Ta4InGa [C2/m] was studied in DFT (r2SCAN), where its cell parameter a equals 9.663 Å, its b-axis lattice constant equals 3.415 Å, its lattice parameter c equals 7.046 Å, its theoretical density equals 13.92 g/cm³, its mean nearest-neighbour distance equals 2.831 Å and its conventional-cell β equals 111.3 °. Ga2PAs [Cm] was studied in DFT (r2SCAN), where its cell parameter a equals 14.58 Å, its b-axis lattice constant equals 3.918 Å, its lattice parameter c equals 6.781 Å, its theoretical density equals 4.748 g/cm³, its mean nearest-neighbour distance equals 2.385 Å and its conventional-cell β equals 117.7 °. A sheet of TaSe2 (two layers, parallel, Se over Se) was studied in r2SCAN+D3(BJ), where its cell parameter a equals 3.487 Å, its mean nearest-neighbour distance equals 2.591 Å, its thickness excluding van der Waals radii equals 10.12 Å and its interlayer separation d (center to center) equals 6.859 Å. monoclinic wolframite scandium niobate was studied in hybrid DFT (HSE06), where its cell parameter a equals 4.813 Å, its b-axis lattice constant equals 5.679 Å, its lattice parameter c equals 5.087 Å, its theoretical density equals 4.822 g/cm³, its mean nearest-neighbour distance equals 1.935 Å and its conventional-cell β equals 91.23 °. Experimentally, ZnSiP2 (I-42d) has a = 5.399 Å and a density of 3.39 g/cm³ (X-ray). chalcopyrite zinc silicon phosphide was studied in hybrid DFT (HSE06), where its cell parameter a equals 5.397 Å, its lattice parameter c equals 10.46 Å, its theoretical density equals 3.390 g/cm³, its mean nearest-neighbour distance equals 2.283 Å and its average distance from P to its 4 nearest neighbors equals 2.314 Å. A sheet of PbAt2 (two layers, turned 180°, At over Pb) was studied in r2SCAN+rVV10, where its cell parameter a equals 4.607 Å, its mean nearest-neighbour distance equals 3.313 Å, its thickness excluding van der Waals radii equals 11.23 Å and its interlayer separation d (center to center) equals 7.285 Å. HfZrNi2Ge4 [P4mm] was studied in DFT (r2SCAN), where its cell parameter a equals 3.795 Å, its lattice parameter c equals 8.872 Å, its theoretical density equals 8.805 g/cm³, its mean nearest-neighbour distance equals 2.557 Å and its average distance from Ge to its 4 nearest neighbors equals 2.525 Å. Within DFT (r2SCAN), La2Ir2AlGa2 [Cm] is found to have a cell parameter a of 10.75 Å, a b-axis lattice constant of 4.149 Å, a lattice parameter c of 7.354 Å, a theoretical density of 9.461 g/cm³, a mean nearest-neighbour distance of 2.710 Å and a conventional-cell β of 117.5 °. Cu3Li [Pm-3m] was studied in DFT (r2SCAN), where its cell parameter a equals 3.592 Å, its theoretical density equals 7.077 g/cm³, its mean nearest-neighbour distance equals 2.540 Å and its average distance from Cu to its 12 nearest neighbors equals 2.540 Å. PrSCl [P4/nmm] was studied in DFT (PBEsol), where its cell parameter a equals 4.172 Å, its lattice parameter c equals 7.439 Å, its theoretical density equals 5.346 g/cm³, its mean nearest-neighbour distance equals 2.809 Å and its average distance from Pr to its 9 nearest neighbors equals 2.937 Å. Within r2SCAN+D3(BJ), a nanosheet of SnAsSe3 (bilayer, 180° twist, Se on top of Se) is found to have a cell parameter a of 3.838 Å, a mean nearest-neighbour distance of 2.699 Å, a thickness excluding van der Waals radii of 16.82 Å and an interlayer separation d (center to center) of 10.20 Å. BaPtGaSn2 [I4mm] was studied in DFT (r2SCAN), where its cell parameter a equals 4.792 Å, its lattice parameter c equals 10.99 Å, its theoretical density equals 8.415 g/cm³, its mean nearest-neighbour distance equals 2.777 Å and its average distance from Sn to its 4 nearest neighbors equals 2.839 Å.